DFT results

compound & symmetry & system & method & remark & result & experiment \\
\hline
WTiMo2Se8 & Imm2 & neutral Mo vacancy, 24-atom cell, from the pure elements & SG4 & doubtful: it includes the strain energy of another functional's geometry & formation energy 5.07 eV & - \\
Ba2CuAgNi2F12 & C2, No. 5 & - & PET-OMat-S+D3(BJ) (machine-learned potential) & - & highest zone-centre vibration of the computed cell 449.8 cm⁻¹ & - \\
Al2NP(1 1 0) surface & Pmc21, No. 26 & 9.0 Å slab & r2SCAN meta-GGA & - & ionization potential 5.50 eV & - \\
ordered Cd0.25Zn0.75S & Pmn21, No. 31 & - & DFT-LDA & - & volume 20.3 Å³/atom & - \\
In2AlAs2Sb & I-4m2, No. 119 & substitutional S impurity at the As site (S_As), 1 out of 10 & r2SCAN meta-GGA & doubtful & substitution energy 0.03 eV & - \\
In7Te10 & R32, No. 155 & substitutional Pb impurity at the In site (Pb_In) (site 1 of 3), 1 out of 14 & B3LYP & doubtful & theoretical widest gap near the Fermi level 0.702 eV & - \\
In8Te3Se3S2 & Pm & neutral S-on-In antisite (site 8 of 8), 32-atom cell & BEEF-vdW & - & net spin moment of the cell 0.994 μB; largest spin moment on one atom 0.315 μB & - \\
alpha-P3N5 & C2/c, No. 15 & substitutional As impurity at the N site (As_N) (site 2 of 3), 1 out of 20 & HSE06 hybrid DFT & - & theoretical widest gap near the Fermi level 4.468 eV; theoretical gap between filled and empty levels 4.468 eV & P3N5 (amorphous): optical gap 5.1 eV (film, approximate value) \\
LiCu2AgO4 & Pmm2, No. 25 & - & optB88-vdW+U & doubtful: it includes the strain energy of another functional's geometry & energy of mixing from Cu3AgO4 and Li3AgO4 in the Pmmm structure -75.20 meV/atom & - \\
CrIr3 & Pm-3m, No. 221 & - & r2SCAN meta-GGA & - & lattice constant a 3.806 Å; density 18.93 g/cm³; mean distance to the nearest neighbour 2.691 Å; shortest distance between two atoms 2.691 Å & a = 3.801 Å (α', ordered Cu3Au type) \\
Ti3SiO8 & Cm, No. 8 & substitutional Hf impurity at the Ti site (Hf_Ti) (5-fold site), 1 out of 9 & HSE06 hybrid DFT & - & theoretical widest gap near the Fermi level 4.479 eV; theoretical gap between filled and empty levels 4.479 eV & - \\
Rb3Na6Sb2AsO12 & I222, No. 23 & - & LAK & doubtful: it includes the strain energy of another functional's geometry & energy of mixing from RbNa2SbO4 and RbNa2AsO4 in the I-42m structure 3.167 meV/atom & - \\
LaSn & P21/m, No. 11 & - & MACE-MPA-0 (machine-learned potential) & - & bulk modulus 54 GPa & - \\
MgLa2Si2 & P4/mbm, No. 127 & neutral Mg vacancy (V_Mg), 30-site supercell, all Δμ = 0 relative to the elemental phases & PET-MAD-S 1.6 (machine-learned potential) & - & formation energy 1.35 eV & - \\
ThAsS & P4/nmm & (100) surface, 4.0 Å film & r2SCAN+SOC & doubtful: it includes the strain energy of another functional's geometry & surface energy 0.85 J/m2 & - \\
ordered Na0.25Li0.75BC & P-6m2, No. 187 & - & DFT (PBEsol) & - & formation energy -0.26 eV/atom & - \\